DFT results

- gaseous GeCl2(OEt), name: dichloro(ethoxo)germanium: binary-encounter-Bethe (BEB) theory on Hartree-Fock orbitals with an ωB97M-V threshold (remark: not checked against measurements) Maxwellian EII rate coefficient at kT_e = 2 eV 2.5e-16 m³/s, Maxwellian EII rate coefficient at kT_e = 3 eV 2.3e-15 m³/s, Maxwellian EII rate coefficient at kT_e = 5 eV 1.7e-14 m³/s, Maxwellian EII rate coefficient at kT_e = 10 eV 9.7e-14 m³/s
- gaseous WOF4(AsH3), name: (arsine)tetrafluorooxotungsten: PBE0-D3(BJ)//ωB97X-D3(BJ) (remark: not checked against measurements) vertical ionisation energy (VIE) 11.16 eV, adiabatic ionization energy 9.68 eV, vertical electron affinity EA_v 1.44 eV, AEA 2.02 eV, anion vertical electron detachment energy (VEDE) 2.67 eV
- reaction 17/3 NiAl(s) + NiCp(NO)(g) → 4/3 Ni5Al3(s) + 1/3 Al2O3(s) + AlN(s) + 15/4 C(s) + 5/4 CH4(g): RPBE//rev-vdW-DF2 (remark: this method missed its lab check, putting depositions too far uphill) electronic energy change of the reaction, ΔE -7.26 eV, ΔG at 200 °C with each gas at 1 bar -6.89 eV, ΔG at 300 °C with each gas at 1 bar -6.81 eV, ΔG at 400 °C with each gas at 1 bar -6.72 eV
- bare (0001) face of ruthenium, reaction Ru(EtCp)2 → C14H17Ru* + H* (by C-H scission; Ru(EtCp)2 = bis(ethylcyclopentadienyl)ruthenium) at a full inhibitor layer of trimethylamine (bound by NMe3 → C3H8N* + ½ H2; 3.2 per nm²), less one molecule per cell,, surface cell area 1.57 nm²: r2SCAN+rVV10 Bader charge of the reacting Ru atom at the transition state 0.08 e, Bader charge of the reacting C atom at the transition state -0.24 e, Bader charge of the reacting H atom at the transition state -0.01 e
- PdBi2 in I4/mmm, r2SCAN structure: PBEsol + Boltzmann transport with a constant mean free path (remark: the same calculation in r2SCAN missed its lab check; without dispersion, so weakly bound layers or chains may lie too far apart; the lattice has imaginary phonons at 295 K in one or more functionals) apparent charge-carrier density from the modulus of the mean Hall constant at 295 K 2.61 ×10²² cm⁻³, carrier Hall mobility normalised to a mean free path of 1 nm at 295 K 1.94 cm²/Vs
- surface-hydroxylated m-HfO2(-111) (2.3 OH_t and 2.3 OH_br per nm²), Si atom (in C8H11O2Si; bonded to 2 O and C, and to 2 O of the surface) of the adsorbed product of the step O-H* + SiPh(OMe)3 → O-SiPh(OMe)2* + MeOH, adsorbed at an areal density of 0.76/nm²: HSE06 ΔSCF on r2SCAN+rVV10 geometries (remark: not checked against measurements; the product may have lower forms) core-level Si 2p3/2 binding-energy shift (relative to Si bonded to 3 O and C in gaseous SiPh(OMe)3) -0.37 eV
- W_Ta defect 4.6 Å below the Ta(110) surface: rev-vdW-DF2 (remark: this method missed its lab check on pure metals) substitutional energy of W at the Ta site (μ_W and μ_Ta from the pure solids) -0.22 eV
- H2O adsorbed on graphite(0001), coverage 0.77 per nm², intact: rev-vdW-DF2//r2SCAN+rVV10 adsorption energy E_ads (negative = exothermic) -0.12 eV